First-principles data

Calculations on a two-dimensional (2D) nanosheet of TiSeTe with r2SCAN yield an EA of 5.33 eV. Calculations on GaInNSb (No. 160) with r2SCAN+rVV10 (remark: doubtful) yield a ⟨v_F⟩ of 11.42 10⁵ m/s. With PBE, we obtain for HfV2N3 (No. 139) a near-Fermi-level density of states (DOS, window half-width ≈ 0.2 eV) of 0.606 states/eV per atom. With LAK, we obtain for NiCu2AuSn2 (No. 107) (on the lattice of AgCu2AuSn2) a near-Fermi-level density of states (DOS, window half-width ≈ 0.2 eV) of 0.537 states/eV per atom. Calculations on ordered In0.4Ga0.6Sb (No. 44) (-2.4% uniaxial strain along [100]) with PBEsol yield an atomic volume of 30.5 A^3/atom. With PBE+D3(BJ), we obtain for GaAlSe3 (No. 148) (remark: doubtful) a near-Fermi-level density of states (DOS, window half-width ≈ 0.2 eV) of 0.010 states/eV per atom. Calculations on ordered W0.5Mo0.5Se2 (No. 187) (+2.4% biaxial strain in the (0001) plane) with PBE+D3(BJ) yield an atomic volume of 20.6 A^3/atom. Calculations on a two-dimensional (2D) nanosheet of SbNbSe4 (+1.5% biaxial strain in its plane) with PBE yield a vacuum work function of 5.40 eV. Calculations on HfMoO5 (No. 12) (-1.6% uniaxial strain along [100]) with PET-OMat-S (machine-learned potential) yield a min. optical phonon freq. at Γ (imag. as negative) of 33.73 cm⁻¹. Calculations on Al3GaO6 (Cm) (+4.5% biaxial strain in the (010) plane) with PET-OMAD-S (machine-learned potential) (remark: without LO-TO splitting) yield a highest-frequency Γ mode without LO–TO splitting of 741 cm⁻¹. With PBEsol, we obtain for Co3PtGeSi3 (Pm) (remark: doubtful) a near-Fermi-level density of states (DOS, window half-width ≈ 0.2 eV) of 0.333 states/eV per atom. Calculations on Pb3SnO4 (Pm) (+2% biaxial strain in the (001) plane, other dimensions held) with rev-vdW-DF2 yield a strain energy of 3.725 meV per atom and a mean in-plane normal stress in the tension-positive convention of 1.760 GPa. Calculations on Fe (No. 139) (-1.5% biaxial strain in the (001) plane) with PBE yield a magnetic moment of 0.00 μB/atom. Measurements on Fe (bct, I4/mmm) find a saturation moment per atom of 2.2 μB (40 K, 0.8 nm film on MgO(001), Au capped, polarised neutron reflection). With PBE, we obtain for Lu3ZrSe4 (No. 221) an atomic volume of 22.0 A^3/atom. Calculations on Sb3Se2S (No. 164) with PET-MAD-S 1.6 (machine-learned potential) yield an atomic volume of 25.0 A^3/atom. With MACE-MPA-0 (machine-learned potential), we obtain for GaP (No. 166) a VRH shear modulus G of 40.45 GPa, an E_VRH of 104.6 GPa, an energy relative to zinc blende of 125.2 meV per atom, a Voigt-Reuss-Hill Poisson ratio ν_VRH of 0.293, an empirical Vickers hardness estimate of 6.108 GPa and a polycrystalline longitudinal sound velocity of 5.842 km s⁻¹. Experimentally, GaP (F-43m) has a shear modulus of 56.5 GPa, a Young's modulus of 140 GPa, a Poisson's ratio of 0.31 (single crystal) and a longitudinal speed of sound of 6.32 km/s (298 K). Experimentally, GaP (zincblende, F-43m) has a Knoop hardness of 964 kgf/mm². Calculations on AgFeVF6 (No. 102) with r2SCAN yield a magnetic moment of 0.67 μB/atom. Calculations on Ge2Si2C (No. 160) (-1% biaxial strain in the (0001) plane) with optB86b-vdW yield a near-Fermi-level density of states (DOS, window half-width ≈ 0.2 eV) of 0.167 states/eV per atom. Calculations on Ir2TlPb2 (No. 164) (+2.4% uniaxial strain along [0001], other dimensions held) with PBEsol yield a DOS at the Fermi level of 0.334 states/eV per atom, a strain energy of 5.599 meV per atom and a σ (uniaxial, tension positive) of 3.393 GPa. Calculations on ZnGaS2Cl (No. 10) with PET-OMAD-S (machine-learned potential) yield an atomic volume of 19.7 A^3/atom. Calculations on Ba2SbNbO6 (No. 123) with MACE-MPA-0 (machine-learned potential) yield an atomic volume of 15.5 A^3/atom. With PBE, we obtain for Ba2RuPbO6 (P4/mmm) (+2.4% uniaxial strain along [100]) a maximum spin magnetic moment on a single atom of 1.837 μB. With GW (G₀W₀@PBEsol), we obtain for ordered Sn0.5Ge0.5O2 (No. 65) a computed lowest direct band-gap energy E_dir of 2.672 eV. Calculations on ZrTaC (R3m) with PBEsol yield a near-Fermi-level density of states (DOS, window half-width ≈ 0.2 eV) of 0.622 states/eV per atom and a ⟨v_F⟩ of 4.077 10⁵ m/s.